{"compound": "AgCd₂AlSe₄", "space_group": "I-42m", "method": "AMSET without the carriers' screening of phonons (r²SCAN's bands fitted to HSE06's, with spin-orbit coupling)", "mobility of electrons at 600 K by AMSET [cm²/(V s)]": 119, "peak power factor with electrons at 600 K by AMSET [μW/(cm K²)]": 4.0, "Seebeck coefficient with 10¹⁹ electrons per cm³ at 600 K by AMSET [μV/K]": -163, "peak figure of merit with electrons at 600 K for an assumed lattice": 0.20, "mobility of electrons at 600 K by AMSET along the second-best axis [cm²/(V s)]": 116, "rate at which polar phonons scatter electrons in the pure crystal at 600 K [per ps]": 86.9}
{"compound": "Ag2CdSiSeS3", "space_group": "Cm", "method": "AMSET without the carriers' screening of phonons (r²SCAN's bands fitted to HSE06's, with spin-orbit coupling)", "mobility of electrons at 600 K by AMSET [cm²/(V s)]": 65, "peak power factor with electrons at 600 K by AMSET [μW/(cm K²)]": 3.8, "Seebeck coefficient with 10¹⁹ electrons per cm³ at 600 K by AMSET [μV/K]": -201, "peak figure of merit with electrons at 600 K for an assumed lattice": 0.19, "mobility of electrons at 600 K by AMSET along the second-best axis [cm²/(V s)]": 64, "rate at which polar phonons scatter electrons in the pure crystal at 600 K [per ps]": 110.4}
{"compound": "Cu2CdSiSe2S2", "space_group": "C2", "method": "AMSET without the carriers' screening of phonons (r²SCAN's bands fitted to HSE06's, with spin-orbit coupling)", "mobility of electrons at 600 K by AMSET [cm²/(V s)]": 114, "peak power factor with electrons at 600 K by AMSET [μW/(cm K²)]": 5.3, "Seebeck coefficient with 10¹⁹ electrons per cm³ at 600 K by AMSET [μV/K]": -189, "peak figure of merit with electrons at 600 K for an assumed lattice": 0.26, "mobility of electrons at 600 K by AMSET along the second-best axis [cm²/(V s)]": 118, "rate at which polar phonons scatter electrons in the pure crystal at 600 K [per ps]": 70.4}
{"compound": "In₂GeS", "space_group": "I-42d", "method": "AMSET without the carriers' screening of phonons (r²SCAN's bands fitted to HSE06's, with spin-orbit coupling)", "mobility of electrons at 600 K by AMSET [cm²/(V s)]": 944, "Seebeck coefficient with 10¹⁹ electrons per cm³ at 600 K by AMSET [μV/K]": -90, "mobility of electrons at 600 K by AMSET along the second-best axis [cm²/(V s)]": 891, "rate at which polar phonons scatter electrons in the pure crystal at 600 K [per ps]": 24.1, "share of polar phonons in the pure crystal's scattering of electrons at 600 K [%]": 95, "conductivity with 10¹⁹ electrons per cm³ at 600 K by AMSET [S/cm]": 790}
{"compound": "ordered MgTe₀.₈S₀.₂", "space_group": "I-4", "system": "temperature: 600, bands: hse06, carriers: electrons, doping: 19", "method": "AMSET without the carriers' screening of phonons (r²SCAN's bands fitted to HSE06's, with spin-orbit coupling)", "mobility of electrons at 600 K by AMSET [cm²/(V s)]": 74, "mobility of electrons at 600 K by AMSET along the second-best axis [cm²/(V s)]": 74, "share of polar phonons in the pure crystal's scattering of electrons at 600 K [%]": 95, "rate at which polar phonons scatter electrons in the pure crystal at 600 K [per ps]": 102.8, "mobility with 10¹⁹ electrons per cm³ at 600 K by AMSET [cm²/(V s)]": 53, "conductivity with 10¹⁹ electrons per cm³ at 600 K by AMSET [S/cm]": 85}
{"compound": "Cd3Te2S", "space_group": "P3m1", "method": "AMSET without the carriers' screening of phonons (r²SCAN's bands fitted to HSE06's, with spin-orbit coupling)", "mobility of electrons at 600 K by AMSET [cm²/(V s)]": 138, "peak power factor with electrons at 600 K by AMSET [μW/(cm K²)]": 3.6, "Seebeck coefficient with 10¹⁹ electrons per cm³ at 600 K by AMSET [μV/K]": -150, "peak figure of merit with electrons at 600 K for an assumed lattice": 0.19, "mobility of electrons at 600 K by AMSET along the second-best axis [cm²/(V s)]": 134, "rate at which polar phonons scatter electrons in the pure crystal at 600 K [per ps]": 81.4}
{"compound": "ordered AgInTe₁.₅S₀.₅", "space_group": "C2", "system": "temperature: 600, bands: hse06, carriers: electrons, doping: 19", "method": "AMSET without the carriers' screening of phonons (r²SCAN's bands fitted to HSE06's, with spin-orbit coupling)", "mobility of electrons at 600 K by AMSET [cm²/(V s)]": 300, "mobility of electrons at 600 K by AMSET along the second-best axis [cm²/(V s)]": 287, "share of polar phonons in the pure crystal's scattering of electrons at 600 K [%]": 94, "rate at which polar phonons scatter electrons in the pure crystal at 600 K [per ps]": 42.9, "mobility with 10¹⁹ electrons per cm³ at 600 K by AMSET [cm²/(V s)]": 193, "conductivity with 10¹⁹ electrons per cm³ at 600 K by AMSET [S/cm]": 309}
{"compound": "Te₂O₅", "space_group": "P2₁", "method": "AMSET without the carriers' screening of phonons (r²SCAN's bands fitted to HSE06's, with spin-orbit coupling)", "mobility of electrons at 600 K by AMSET [cm²/(V s)]": 4, "peak power factor with electrons at 600 K by AMSET [μW/(cm K²)]": 1.8, "Seebeck coefficient with 10¹⁹ electrons per cm³ at 600 K by AMSET [μV/K]": -368, "peak figure of merit with electrons at 600 K for an assumed lattice": 0.10, "mobility of electrons at 600 K by AMSET along the second-best axis [cm²/(V s)]": 2, "rate at which polar phonons scatter electrons in the pure crystal at 600 K [per ps]": 398.4}
{"compound": "MgCdSe2", "space_group": "Pna21", "system": "temperature: 600, bands: hse06, carriers: electrons, doping: 19", "method": "AMSET without the carriers' screening of phonons (r²SCAN's bands fitted to HSE06's, with spin-orbit coupling)", "mobility of electrons at 600 K by AMSET [cm²/(V s)]": 70, "mobility of electrons at 600 K by AMSET along the second-best axis [cm²/(V s)]": 69, "share of polar phonons in the pure crystal's scattering of electrons at 600 K [%]": 96, "rate at which polar phonons scatter electrons in the pure crystal at 600 K [per ps]": 122.8, "mobility with 10¹⁹ electrons per cm³ at 600 K by AMSET [cm²/(V s)]": 56, "conductivity with 10¹⁹ electrons per cm³ at 600 K by AMSET [S/cm]": 90}
{"compound": "2H-BaNiO3", "space_group": "P63/mmc", "method": "AMSET without the carriers' screening of phonons (r²SCAN's bands fitted to HSE06's, with spin-orbit coupling)", "mobility of electrons at 600 K by AMSET [cm²/(V s)]": 1, "peak power factor with electrons at 600 K by AMSET [μW/(cm K²)]": 3.5, "Seebeck coefficient with 10¹⁹ electrons per cm³ at 600 K by AMSET [μV/K]": -589, "peak figure of merit with electrons at 600 K for an assumed lattice": 0.20, "mobility of electrons at 600 K by AMSET along the second-best axis [cm²/(V s)]": 0.0, "rate at which polar phonons scatter electrons in the pure crystal at 600 K [per ps]": 1003.9}
{"compound": "PbLu₂Te₄", "space_group": "P2/m", "method": "AMSET without the carriers' screening of phonons (r²SCAN's bands fitted to HSE06's, with spin-orbit coupling)", "mobility of electrons at 600 K by AMSET [cm²/(V s)]": 23, "peak power factor with electrons at 600 K by AMSET [μW/(cm K²)]": 15.4, "Seebeck coefficient with 10¹⁹ electrons per cm³ at 600 K by AMSET [μV/K]": -399, "peak figure of merit with electrons at 600 K for an assumed lattice": 0.65, "mobility of electrons at 600 K by AMSET along the second-best axis [cm²/(V s)]": 21, "rate at which polar phonons scatter electrons in the pure crystal at 600 K [per ps]": 203.9}
{"compound": "AgCdAlTe₃", "space_group": "I-42d", "system": "temperature: 600, bands: hse06, carriers: electrons, doping: 19", "method": "AMSET without the carriers' screening of phonons (r²SCAN's bands fitted to HSE06's, with spin-orbit coupling)", "mobility of electrons at 600 K by AMSET [cm²/(V s)]": 209, "mobility of electrons at 600 K by AMSET along the second-best axis [cm²/(V s)]": 212, "share of polar phonons in the pure crystal's scattering of electrons at 600 K [%]": 93, "rate at which polar phonons scatter electrons in the pure crystal at 600 K [per ps]": 52.5, "mobility with 10¹⁹ electrons per cm³ at 600 K by AMSET [cm²/(V s)]": 141, "conductivity with 10¹⁹ electrons per cm³ at 600 K by AMSET [S/cm]": 226}